Task: estimate the r²SCAN+rVV10//rev-vdW-DF2 result for decomposition of Si2H6* to SiH3SiH2* + H* on Ni/Si-terminated NiSi(111) preloaded with 1.9 (Cp)/nm² (in-plane cell area 1.54 nm²) (remark: the same calculation in rev-vdW-DF2 missed its lab check on clean surfaces' barriers; getting through the layer probably has a higher barrier; it binds differently on the clean surface; the clean surface's cell may differ in width; the clean surface's value is doubtful).
Answer: change in transition-state energy from the clean surface, with both energies relative to the gas 0.22 eV

Q: What does RPBE//rev-vdW-DF2 give for CH3CH2OH* dissociating to CH3CH2O* + H* on Ru(0001) at 1.9 chd/nm² (1.59 nm² cell, chd: 1,3-cyclohexadiene) (remark: the clean surface's cell may differ in width)?
A: The change in transition-state energy from the clean surface, with both energies relative to the gas is 0.10 eV.

Q: What does RPBE//rev-vdW-DF2 give for the Langmuir–Hinshelwood step SiH4* + Cl* → SiH3* + HCl* on Cl-precovered (8.9 Cl per nm²), Si-terminated Mo3Si(110) (in-plane cell area 1.35 nm²) (remark: the layer rearranges into a higher form than its reference, and a lower one may exist; it binds differently on the clean surface)?
A: The change in transition-state energy from the clean surface, with both energies relative to the gas is 4.13 eV.

Q: What does rev-vdW-DF2 give for the reaction SiCl4* → SiCl3* + Cl* on Ni-terminated δ-Ni2Si(100) (axes b < a < c) precovered with 5.7 Cl per nm² (in-plane cell area 1.05 nm²) (remark: this method missed its lab check on clean surfaces' barriers; DFT didn't follow the whole path; the clean surface's value is doubtful)?
A: The change in transition-state energy from the clean surface, with both energies relative to the gas is 0.58 eV.

Task: estimate the RPBE//rev-vdW-DF2 result for AlH(CH3)2* → Al(CH3)2* + H* on Sc-precovered Al/Sc-terminated Al3Sc(111) (10.3 Sc/nm²) (in-plane cell area 1.16 nm²) (remark: the clean surface was searched harder than the layer; the clean surface's value is doubtful).
Answer: change in transition-state energy from the clean surface, with both energies relative to the gas -0.74 eV

Q: What does rev-vdW-DF2 give for the reaction HCOOH* → HCOO* + H* on Ir(111) precovered with 3.1 acac per nm² (1.61 nm² cell, acac: acetylacetonate) (remark: this method missed its lab check on clean surfaces' barriers; the layer has a lower arrangement that the search missed; counts from the reactant's rearranged layer; the top may be too high, as its layer is in a higher form than the reactant's; the search may have missed a lower arrangement of the layer; it binds differently on the clean surface; the clean surface's cell may differ in width)?
A: The change in transition-state energy from the clean surface, with both energies relative to the gas is 0.50 eV.

Task: estimate the rev-vdW-DF2 result for the reaction CoCp(CO)2* → Co(cyclo[CCHCHCHCH])(CO)2* + H* on Si-terminated CoSi2(111) precovered with 8.1 Cl per nm² (1.49 nm² cell) (remark: this method missed its lab check on clean surfaces' barriers; the surface itself rearranges; the layer rearranges into a higher form than its reference, and a lower one may exist; it binds differently on the clean surface).
Answer: change in transition-state energy from the clean surface, with both energies relative to the gas 2.47 eV

Task: estimate the rev-vdW-DF2 result for HCOOH* → CHOH* + O* on Rh(111) precovered with 9.9 F/nm² (in-plane cell area 1.01 nm²) (remark: this method missed its lab check on clean surfaces' barriers; the barrier may be too high, as the path starts above the reactants' lowest state; only an estimate, as no saddle converged; the clean surface's value is doubtful).
Answer: change in transition-state energy from the clean surface, with both energies relative to the gas 0.92 eV